{"formula": "monoclinic hafnia", "case": "Sr–Zr defect pair (Sr_Hf–Zr_Hf), charge -1, spin 1/2, about C1 symmetry, nucleus: Hf with 7 O at 1.97 to 2.28 Å, 2.1 Å from the atom with the most spin", "xc": "DFT-HSE06", "remark": "the isotropic part lacks core polarization", "isotropic hyperfine coupling constant of ¹⁷⁷Hf [MHz]": -22.7, "dipolar ¹⁷⁷Hf hyperfine coupling constant T (A∥ = a_iso + 2T) [MHz]": -1.09}
{"formula": "amorphous SiO2 surface with F at an areal density of 4.1 atoms/nm²", "case": "O atom (bonded to H and P; donating an H bond to F) of intact adsorbed BuPO3H2, surface concentration Γ = 0.69 nm⁻²", "xc": "r²SCAN ΔSCF on r²SCAN+rVV10 geometries", "remark": "its lab check passed, but had no case like this; one small patch, and a learned potential made the glass; the surface is metastable, as it has a lower form", "EB(O 1s) (adsorbate-free surface E_vac = 0, calibrated to one experimental line) [eV]": 540.44, "O 1s CLS relative to the substrate component [eV]": 1.64, "O 1s CLS in the initial-state approximation, relative to the substrate peak [eV]": 1.32, "ΔBE_final(O 1s) vs. substrate peak [eV]": 0.32}